Relaxed structures from a DFT study of these cases:
- Sc in place of one Si atom in the top plane of the Si-terminated MnP-type RhSi(011) surface; axes b < a < c
- Sc in place of one Si atom 1.4 Å below the Si-terminated MnP-type RhSi(011) surface; axes b < a < c
- Sc in place of one Si atom 2.6 Å below the Si-terminated MnP-type RhSi(011) surface; axes b < a < c
- Sc in place of one Si atom 4.2 Å below the Si-terminated MnP-type RhSi(011) surface; axes b < a < c

They can include metastable forms, forms that only their symmetry keeps from distorting, and reference structures, such as a clean host or a free molecule. Many lattices were held, and may come from another functional. Learned potentials proposed many of the starting structures, and made any amorphous part.

A slab (32 Rh, 1 Sc and 31 Si atoms), relaxed in rev-vdW-DF2 with the first 20 atoms held:
64
Lattice="9.0261 0 0 -2.1576 8.7645 0 0 0 23.6" pbc="T T F"
Si 0.008 1.305 5.5
Si 6.682 4.062 5.5
Si 3.442 5.688 5.5
Si 1.09 8.444 5.5
Rh -0.078 3.615 6.226
Rh 4.418 3.594 6.226
Rh -1.174 7.976 6.226
Rh 3.356 7.998 6.226
Rh 2.271 1.739 6.491
Rh 6.801 1.761 6.491
Rh 1.209 6.143 6.491
Rh 5.705 6.121 6.491
Si 4.537 1.292 7.217
Si 2.185 4.05 7.217
Si -1.054 5.675 7.217
Si 5.619 8.432 7.217
Si 1.077 0.468 8.293
Si 7.751 3.225 8.293
Si 4.511 4.85 8.293
Si 2.159 7.607 8.293
Rh 5.501 2.735 9.048
Rh 1.02 2.767 9.061
Rh -0.095 7.116 9.056
Rh 4.457 7.149 9.056
Rh 3.347 0.872 9.272
Rh 7.897 0.926 9.276
Rh 2.305 5.305 9.287
Rh 6.783 5.262 9.285
Si 5.638 0.452 9.981
Si 3.266 3.186 9.993
Si 0.04 4.829 10.007
Si 6.699 7.58 10.01
Si -0.214 2.39 11.109
Si 5.582 4.032 11.094
Si 3.218 6.77 11.098
Si -0.026 8.389 11.104
Rh 2.06 1.937 11.807
Rh 6.535 1.927 11.809
Rh 0.94 6.302 11.827
Rh 5.489 6.343 11.827
Rh 4.399 0.051 11.979
Rh 8.933 0.102 12.041
Rh 7.832 4.441 12.022
Rh 3.345 4.487 12.012
Si 4.301 2.356 12.717
Si 1.111 3.977 12.809
Si -1.275 6.761 12.797
Si 4.5 8.409 12.794
Si 4.321 5.871 13.94
Si 0.9 1.486 13.996
Si 6.725 3.164 13.961
Si 1.173 7.528 13.962
Rh 3.224 1.081 14.449
Rh 2.059 5.362 14.505
Rh 6.675 5.494 14.549
Rh 7.637 0.991 14.57
Rh 4.452 3.61 14.681
Rh -0.099 3.543 14.754
Rh 3.383 7.946 14.824
Rh -1.08 7.967 14.824
Si 5.665 7.502 15.327
Si 5.386 1.523 15.352
Si -0.101 5.841 15.375
Sc 2.21 3.079 15.918

A slab (32 Rh, 1 Sc and 31 Si atoms), relaxed in rev-vdW-DF2 with the first 20 atoms held:
64
Lattice="9.0261 0 0 -2.1576 8.7645 0 0 0 23.6" pbc="T T F"
Si 0.008 1.305 5.5
Si 6.682 4.062 5.5
Si 3.442 5.688 5.5
Si 1.09 8.444 5.5
Rh -0.078 3.615 6.226
Rh 4.418 3.594 6.226
Rh -1.174 7.976 6.226
Rh 3.356 7.998 6.226
Rh 2.271 1.739 6.491
Rh 6.801 1.761 6.491
Rh 1.209 6.143 6.491
Rh 5.705 6.121 6.491
Si 4.537 1.292 7.217
Si 2.185 4.05 7.217
Si -1.054 5.675 7.217
Si 5.619 8.432 7.217
Si 1.077 0.468 8.293
Si 7.751 3.225 8.293
Si 4.511 4.85 8.293
Si 2.159 7.607 8.293
Rh 0.994 2.793 9.006
Rh 5.516 2.72 9.069
Rh -0.088 7.101 9.059
Rh 4.43 7.15 9.074
Rh 3.35 0.872 9.235
Rh 7.88 0.916 9.267
Rh 6.78 5.238 9.279
Rh 2.296 5.311 9.29
Si 3.314 3.215 9.939
Si 0.038 4.834 10.043
Si 6.694 7.527 9.95
Si 5.598 0.437 10.053
Si -0.228 2.379 11.098
Si 3.238 6.739 11.149
Si 0.016 8.358 11.106
Si 5.619 3.964 11.151
Rh 2.095 1.984 11.571
Rh 8.899 0.067 11.893
Rh 6.56 1.859 11.875
Rh 0.977 6.287 11.924
Rh 5.521 6.293 11.851
Rh 3.395 4.429 12.026
Rh 4.37 0.052 12.144
Rh 7.876 4.414 12.088
Si 1.16 3.936 12.792
Si 4.529 8.311 12.835
Si 4.264 2.31 12.943
Si -1.253 6.803 12.93
Sc 1.316 1.084 13.805
Si 6.903 3.034 13.99
Si 4.508 5.675 14
Si 1.343 7.436 14.099
Rh 7.817 0.83 14.563
Rh 2.248 5.193 14.618
Rh 6.857 5.335 14.642
Rh 0.16 3.327 14.809
Rh 3.591 7.762 14.92
Rh 3.555 0.927 15.007
Rh 4.695 3.45 14.97
Rh -0.844 7.712 15.228
Si 0.066 5.594 15.388
Si 5.852 7.338 15.412
Si 2.414 2.964 15.491
Si 5.771 1.368 15.551

A slab (32 Rh, 1 Sc and 31 Si atoms), relaxed in rev-vdW-DF2 with the first 20 atoms held:
64
Lattice="9.0261 0 0 -2.1576 8.7645 0 0 0 23.6" pbc="T T F"
Si 0.008 1.305 5.5
Si 6.682 4.062 5.5
Si 3.442 5.688 5.5
Si 1.09 8.444 5.5
Rh -0.078 3.615 6.226
Rh 4.418 3.594 6.226
Rh -1.174 7.976 6.226
Rh 3.356 7.998 6.226
Rh 2.271 1.739 6.491
Rh 6.801 1.761 6.491
Rh 1.209 6.143 6.491
Rh 5.705 6.121 6.491
Si 4.537 1.292 7.217
Si 2.185 4.05 7.217
Si -1.054 5.675 7.217
Si 5.619 8.432 7.217
Si 1.077 0.468 8.293
Si 7.751 3.225 8.293
Si 4.511 4.85 8.293
Si 2.159 7.607 8.293
Rh 5.502 2.732 9.046
Rh 4.459 7.153 9.047
Rh 1.016 2.771 9.059
Rh -0.094 7.125 9.066
Rh 3.346 0.88 9.286
Rh 7.904 0.924 9.278
Rh 2.312 5.303 9.271
Rh 6.778 5.264 9.275
Si 5.639 0.447 9.986
Si 3.25 3.176 10.026
Si 0.038 4.827 9.96
Si 6.698 7.581 10.015
Si -0.164 2.357 11.141
Si 5.583 4.005 11.083
Si 3.251 6.762 11.095
Si -0.014 8.447 11.132
Rh 6.588 1.9 11.813
Rh 0.966 6.312 11.755
Rh 5.507 6.322 11.822
Rh 2.113 1.992 11.92
Rh 4.416 0.059 12.008
Rh 8.956 0.096 12.006
Rh 3.388 4.474 12.028
Rh 7.821 4.464 11.983
Si 1.026 4.063 12.67
Si 4.389 2.335 12.758
Si -1.26 6.774 12.762
Si 4.541 8.373 12.784
Si 6.789 3.132 13.94
Si 1.209 7.48 13.908
Si 4.395 5.808 13.974
Si 2.214 2.938 14.441
Rh 2.1 5.328 14.47
Rh 6.73 5.448 14.523
Rh 3.319 0.961 14.607
Rh 7.677 1.007 14.624
Rh -0.045 3.518 14.802
Rh 4.533 3.518 14.751
Rh 3.449 7.88 14.808
Rh -0.986 7.88 14.864
Si 5.74 7.487 15.315
Si 5.476 1.438 15.416
Si -0.047 5.788 15.377
Sc 0.771 1.336 16.081

A slab (32 Rh, 1 Sc and 31 Si atoms), relaxed in rev-vdW-DF2 with the first 20 atoms held:
64
Lattice="9.0261 0 0 -2.1576 8.7645 0 0 0 23.6" pbc="T T F"
Si 0.008 1.305 5.5
Si 6.682 4.062 5.5
Si 3.442 5.688 5.5
Si 1.09 8.444 5.5
Rh -0.078 3.615 6.226
Rh 4.418 3.594 6.226
Rh -1.174 7.976 6.226
Rh 3.356 7.998 6.226
Rh 2.271 1.739 6.491
Rh 6.801 1.761 6.491
Rh 1.209 6.143 6.491
Rh 5.705 6.121 6.491
Si 4.537 1.292 7.217
Si 2.185 4.05 7.217
Si -1.054 5.675 7.217
Si 5.619 8.432 7.217
Si 1.077 0.468 8.293
Si 7.751 3.225 8.293
Si 4.511 4.85 8.293
Si 2.159 7.607 8.293
Rh 1 2.787 9.013
Rh 5.511 2.72 9.071
Rh -0.093 7.105 9.054
Rh 4.452 7.162 9.058
Rh 2.298 5.321 9.245
Rh 3.343 0.876 9.268
Rh 7.895 0.924 9.278
Rh 6.775 5.249 9.28
Si 5.625 0.459 10.035
Si 3.282 3.181 9.985
Si 0.04 4.83 10.019
Si 6.709 7.564 10.005
Si -0.239 2.367 11.088
Si 5.596 4.002 11.127
Si 3.23 6.789 11.094
Si 0.025 8.375 11.107
Rh 2.002 1.957 11.666
Rh 0.953 6.275 11.842
Rh 5.52 6.314 11.826
Rh 6.57 1.895 11.855
Rh 3.314 4.569 11.91
Rh 8.986 0.055 12.026
Rh 7.869 4.4 12.059
Rh 2.276 8.756 12.073
Si 1.143 3.95 12.8
Si -1.246 6.718 12.826
Si 4.565 8.357 12.816
Sc 4.187 2.44 13.103
Si 1.184 1.326 13.932
Si 6.895 3.026 14.045
Si 4.502 5.572 13.975
Si 1.341 7.422 14.014
Rh 7.855 0.839 14.58
Rh 2.261 5.177 14.598
Rh 6.846 5.331 14.657
Rh 0.132 3.393 14.843
Rh -0.931 7.834 14.878
Rh 3.568 7.774 14.858
Rh 3.399 0.883 15.02
Rh 4.715 3.457 15.305
Si 0.05 5.714 15.346
Si 5.816 7.334 15.317
Si 5.702 1.307 15.498
Si 2.375 2.96 15.531

A slab (32 Rh, 1 Sc and 31 Si atoms), relaxed in rev-vdW-DF2 with the first 20 atoms held:
64
Lattice="9.0261 0 0 -2.1576 8.7645 0 0 0 23.6" pbc="T T F"
Si 0.008 1.305 5.5
Si 6.682 4.062 5.5
Si 3.442 5.688 5.5
Si 1.09 8.444 5.5
Rh -0.078 3.615 6.226
Rh 4.418 3.594 6.226
Rh -1.174 7.976 6.226
Rh 3.356 7.998 6.226
Rh 2.271 1.739 6.491
Rh 6.801 1.761 6.491
Rh 1.209 6.143 6.491
Rh 5.705 6.121 6.491
Si 4.537 1.292 7.217
Si 2.185 4.05 7.217
Si -1.054 5.675 7.217
Si 5.619 8.432 7.217
Si 1.077 0.468 8.293
Si 7.751 3.225 8.293
Si 4.511 4.85 8.293
Si 2.159 7.607 8.293
Rh 5.477 2.694 8.969
Rh 1 2.766 9.077
Rh 6.764 5.321 9.15
Rh -0.086 7.11 9.082
Rh 4.454 7.147 9.087
Rh 3.342 0.86 9.287
Rh 7.889 0.922 9.293
Rh 2.299 5.283 9.322
Si 5.634 0.452 10.038
Si 3.25 3.16 10.027
Si 6.707 7.591 10.032
Si -0.043 4.82 10.095
Si -0.166 2.334 11.133
Sc 5.734 4.004 11.135
Si 3.239 6.724 11.125
Si 0.027 8.357 11.137
Rh 6.637 1.775 11.923
Rh 2.103 1.906 11.877
Rh 0.986 6.262 11.878
Rh 5.489 6.415 11.922
Rh -0.007 0.047 12.108
Rh 3.37 4.444 12.101
Rh 2.286 8.76 12.067
Rh -1.006 4.336 12.289
Si 4.35 2.266 12.833
Si 1.205 3.935 12.914
Si -1.212 6.715 12.875
Si 4.543 8.361 12.928
Si 0.993 1.342 14.035
Si 6.844 3.066 14.049
Si 4.408 5.772 14.027
Si 1.259 7.438 14.03
Rh 3.34 0.99 14.635
Rh 6.754 5.393 14.642
Rh 7.758 0.881 14.704
Rh 2.164 5.259 14.697
Rh 4.564 3.509 14.808
Rh 0.048 3.44 14.923
Rh 3.464 7.847 14.948
Rh -1.004 7.867 14.921
Si 5.547 1.416 15.422
Si 2.317 2.986 15.432
Si -0.038 5.767 15.423
Si 5.745 7.394 15.438
